Simulation summary

1. La4N2Te3 (Pnnm): HSE06 hybrid DFT E_form -1.75 eV/atom
2. ThCaI6 (P-31c): r2SCAN+rVV10 E_form -1.52 eV/atom